Calculated properties

With WC, we obtain for BaAgBiSe3 (barium silver bismuth selenide) [P21/m] (remark: doubtful) a harmonic average of the effective mass of holes over crystal directions of 1.234 m_0.

With GGA-PBEsol, we obtain for the (11-20) face of BaAu3Si (barium gold silicide) [R3m] (t_film = 16.9 Å) (remark: doubtful: the cells may differ in a second way, such as a distortion that only some of them made, so their differences needn't come from the stated change) a density of states within about 0.2 eV of the Fermi energy of 0.377 states/eV per atom.

With GGA-PBEsol, we obtain for a (100) film of intermetallic BaMgAu2Zn (thickness of about 9 Å, with substitution of the outermost Au by Pd) a density of states within about 0.2 eV of the Fermi energy of 0.475 states/eV per atom.

Calculations on a (0001) film of intermetallic Cu2Sn3 (thickness of about 13 Å, with substitution of the outermost Sn by Al) with PBEsol+SOC yield a work function φ of 4.21 eV.

With GGA-PBEsol, we obtain for a neutral F vacancy in K2NiF6 [Fm-3m] (36-atom cell, from the pure elements) a formation energy E_f of 2.25 eV.

Calculations on the (100) surface of La2Sc2Bi2P [I4/mmm] (12.1 Å film) with optPBE-vdW (remark: doubtful: it includes the strain energy of another functional's geometry) yield an E_surf of 0.82 J m-2.

With LDA, we obtain for lithium-site zinc in K2LiSb (potassium lithium antimonide) [Cmcm] (substituted fraction x = 1/8) a computed maximum gap around the Fermi energy of 0.610 eV and a computed E_gap (HOMO-LUMO) of 0.000 eV.

Calculations on a sheet of Mo2ReS5Te [Cm] (2 layers) with MS-PBEl yield a density of states within about 0.2 eV of the Fermi energy of 0.410 states/eV per atom.

Calculations on intermetallic Co5Rh2Ni [Cm] with PBEsol+DMFT yield a max. long-lived d moment (PM state) of 0.890 μ_B, a maximum equal-time d-shell moment of 1.660 μ_B and an effective mass enhancement of 2.126.

Calculations on the (100) face of intermetallic TiNi2Al5 [I4/mmm] (t_film = 3.9 Å) with HSE12s yield a work function φ of 4.39 eV.

With r²SCAN, we obtain for intermetallic CoCu2 [P2/m] a mean atomic volume of 11.3 Å³ per atom.

With HSE06, we obtain for BeCu2SiTe4 [I-42m] (remark: doubtful: it includes the strain energy of another functional's geometry) an E_form of -0.26 eV per atom.

Calculations on the (10-10) face of NiCuSb2 (nickel copper antimonide) [P-3m1] (t_film = 10.5 Å) with LDA yield a work function φ of 4.65 eV.

Calculations on the (010) face of InZnGeAs3 [Cm] (t_film = 8.2 Å) with r²SCAN yield an E_vac − E_CBM of 4.41 eV.

Calculations on the (10-10) surface of KRhSe2 [P-3m1] (9.9 Å film) with evGW0@r2SCAN yield a computed minimum direct band gap of 1.522 eV.

Calculations on Ti5WRu4 [P4/mmm] with PET-OMAD-S (machine-learned potential) yield a mean atomic volume of 14.4 Å³ per atom.

Calculations on the (010) face of intermetallic IrCo2Cu2Al5 [C2/m] (t_film = 6.0 Å) with r²SCAN yield an E_surf of 1.85 J m-2.

Calculations on Cd substituting for Tl (9-fold site) in GdTl9Te6 [I4/m] (1 in 18) with GGA-PBEsol yield a ΔE_sub of 0.60 eV.

With GGA-PBEsol, we obtain for a neutral vacancy on the platinum sublattice (next to 4 In and 8 Pt) in intermetallic WPt6In [P4/mmm] (32-atom supercell) a density of states within about 0.4 eV of the Fermi energy of 0.641 states/eV per atom.

With v2-sregTM, we obtain for a neutral vacancy on the niobium sublattice in Ti3Nb2Al2C3 (titanium niobium aluminum carbide) [R-3m] (40-atom supercell) a density of states within about 0.4 eV of the Fermi energy of 0.403 states/eV per atom.

Calculations on the (010) face of HgAg2SiS3Se [Cm] (t_film = 11.8 Å) with HSE06 yield a computed minimum direct band gap of 1.952 eV.

Experimentally, CoB (Pnma) has a density of 7.25 g/cm³ (291 K). With GGA-PBEsol, we obtain for cobalt monoboride [Cmcm] an a-axis lattice constant of 2.812 Å, a lattice constant b of 7.138 Å, a c of 3.021 Å, a volumetric mass density of 7.637 g/cc, a mean nearest-neighbor separation of 1.947 Å and an average distance from Co to its 7 nearest neighbors of 2.093 Å.

With TM, we obtain for indium-site iron in wolframite-type indium vanadate [P2/c] (substituted fraction x = 1/4) (remark: doubtful: it includes the strain energy of another functional's geometry) a ΔE_sub of 1.37 eV.

Calculations on a sheet of titanium monotelluride [P4/nmm] (3 ML) with r²SCAN yield a density of states within about 0.2 eV of the Fermi energy of 0.706 states/eV per atom.

Calculations on the (100) face of lithium ozonide [Imm2] (t_film = 8.2 Å) with HSE06 yield a density of states within about 0.2 eV of the Fermi energy of 0.347 states/eV per atom.

Calculations on copper-site cadmium in intermetallic Sc4AgCu [P4/mmm] (substituted fraction x = 1/4) with r²SCAN (remark: doubtful) yield a density of states within about 0.4 eV of the Fermi energy of 0.826 states/eV per atom and a net magnetic moment of the simulation cell (spin only) of 13.19 μ_B.

Calculations on intermetallic MnFe3 [I4/mmm] with PET-OMat-S (machine-learned potential) (remark: without LO-TO splitting) yield a highest phonon wavenumber at q = 0 (without LO–TO splitting) of 259 1/cm.

Calculations on a neutral vacancy on the rhodium sublattice in intermetallic Ti2Ru3RhAl2 [Pmm2] (32-atom supercell) with r2SCAN-L yield a density of states within about 0.4 eV of the Fermi energy of 0.364 states/eV per atom.

With GGA-PBEsol, we obtain for the (001) face of potassium uranate [I4/mmm] (t_film = 13.2 Å) an E_surf of 0.21 J m-2.

Calculations on a (110) film of intermetallic BaCaZn (thickness of about 11 Å, with substitution of the outermost Ba by Sr) with r²SCAN yield a work function φ of 2.78 eV.

With HSE06, we obtain for the (001) surface of BaCdS2 [Pnma] (6.9 Å film) a computed minimum direct band gap of 3.183 eV.

Calculations on lead-site aluminum in orthorhombic cesium lead chloride [Pnma] (x_Al = 25%) with GGA-PBEsol (remark: doubtful) yield a net magnetic moment of the simulation cell (spin only) of 0.333 μ_B and a maximum local spin moment of 0.064 μ_B.